r2SCAN meta-GGA predicts that orthorhombic Pca2₁ HfO₂ with Zr on 75% of cation sites, the dopants ordered in consecutive neighbouring cation planes perpendicular to the polar phase's a axis (stress-free Zr₂₄Hf₈O₆₄ cell, monodomain, 1 = long axis, 3 = polarization direction with fluorite as the nonpolar reference) (remark: not checked against measurements) has an elastic stiffness coefficient c11 (Voigt notation) of 365 GPa, an elastic stiffness coefficient c22 (Voigt notation) of 395 GPa, an elastic stiffness coefficient c33 (Voigt notation) of 387 GPa, an elastic stiffness coefficient c23 (Voigt notation) of 128 GPa, an elastic stiffness coefficient c13 (Voigt notation) of 105 GPa and an elastic stiffness coefficient c12 (Voigt notation) of 140 GPa.
DFT-LDA predicts that wurtzite AlN with Ca on 16.7% of the cation sites and Si on 16.7% of the cation sites ((0001) film at +2% biaxial strain, one quasi-random Al32Ca8Si8N48 cell, single domain) (remark: not checked against measurements) has an elastic stiffness coefficient c11 (Voigt notation) of 281 GPa, an elastic stiffness coefficient c12 (Voigt notation) of 111 GPa, an elastic stiffness coefficient c13 (Voigt notation) of 105 GPa, an elastic stiffness coefficient c33 (Voigt notation) of 255 GPa and an elastic stiffness coefficient c44 (Voigt notation) of 97 GPa.
r2SCAN+rVV10 predicts that polar orthorhombic (Pca2_1) HfO₂, Y on 6.25% of cation sites, compensating O vacancies on 1.56% of O sites, uncompensated O vacancies on 3.12% of O sites (mechanically free, single Hf₃₀Y₂O₆₁ SQS, monodomain, long axis as 1, polarization as 3, sign of P taken from the fluorite reference) (remark: not checked against measurements; an electronic state is unsure) has an elastic stiffness coefficient c11 (Voigt notation) of 379 GPa, an elastic stiffness coefficient c22 (Voigt notation) of 381 GPa, an elastic stiffness coefficient c33 (Voigt notation) of 365 GPa, an elastic stiffness coefficient c23 (Voigt notation) of 126 GPa, an elastic stiffness coefficient c13 (Voigt notation) of 117 GPa and an elastic stiffness coefficient c12 (Voigt notation) of 154 GPa.
HSE06 hybrid DFT predicts that vacancy-compensated Zn-doped wurtzite AlN (Zn on 12.5% of cation sites, vacancies on 4.17% of N sites) (zero pressure, one Al₄₂Zn₆N₄₆ SQS, single-domain state) (remark: not checked against measurements) has an elastic stiffness coefficient c11 (Voigt notation) of 346 GPa, an elastic stiffness coefficient c12 (Voigt notation) of 127 GPa, an elastic stiffness coefficient c13 (Voigt notation) of 102 GPa, an elastic stiffness coefficient c33 (Voigt notation) of 331 GPa and an elastic stiffness coefficient c44 (Voigt notation) of 102 GPa.
DFT-LDA predicts that wurtzite GaN with Be on 16.7% of the cation sites and Sn on 16.7% of the cation sites (stress-free, one quasi-random Ga32Be8Sn8N48 cell, single domain) (remark: not checked against measurements) has an elastic stiffness coefficient c11 (Voigt notation) of 337 GPa, an elastic stiffness coefficient c12 (Voigt notation) of 126 GPa, an elastic stiffness coefficient c13 (Voigt notation) of 98 GPa, an elastic stiffness coefficient c33 (Voigt notation) of 365 GPa and an elastic stiffness coefficient c44 (Voigt notation) of 90 GPa.
r2SCAN+rVV10 predicts that Y–Sc co-doped polar o-phase Hf₀.₅Zr₀.₅O₂ (Pca2_1) with Y on 6.25% and Sc on 6.25% of cation sites, compensated by vacancies on 3.12% of O sites (mechanically free, single Hf₁₄Zr₁₄Y₂Sc₂O₆₂ SQS, monodomain, long axis as 1, polarization as 3, sign of P taken from the fluorite reference) (remark: not checked against measurements; the polar phase is strongly distorted) has an elastic stiffness coefficient c11 (Voigt notation) of 286 GPa, an elastic stiffness coefficient c22 (Voigt notation) of 422 GPa, an elastic stiffness coefficient c33 (Voigt notation) of 420 GPa, an elastic stiffness coefficient c23 (Voigt notation) of 139 GPa, an elastic stiffness coefficient c13 (Voigt notation) of 95 GPa and an elastic stiffness coefficient c12 (Voigt notation) of 127 GPa.
DFT (PBEsol) gives wurtzite-type GaN with zinc substituted on 16.7% and tantalum on 8.33% of the cation sites (zero pressure, one Ga₃₆Zn₈Ta₄N₄₈ SQS, single-domain state) (remark: not checked against measurements) an elastic stiffness coefficient c11 (Voigt notation) of 303 GPa, an elastic stiffness coefficient c12 (Voigt notation) of 127 GPa, an elastic stiffness coefficient c13 (Voigt notation) of 100 GPa, an elastic stiffness coefficient c33 (Voigt notation) of 324 GPa and an elastic stiffness coefficient c44 (Voigt notation) of 77 GPa.
DFT-LDA gives w-AlN:Sc with Sc at 25% of cation sites (single-domain (0001) epitaxial film, -1% biaxial strain, alloy modeled by one Al₃₆Sc₁₂N₄₈ SQS) (remark: not checked against measurements) an elastic stiffness coefficient c11 (Voigt notation) of 337 GPa, an elastic stiffness coefficient c12 (Voigt notation) of 164 GPa, an elastic stiffness coefficient c13 (Voigt notation) of 138 GPa, an elastic stiffness coefficient c33 (Voigt notation) of 258 GPa and an elastic stiffness coefficient c44 (Voigt notation) of 96 GPa.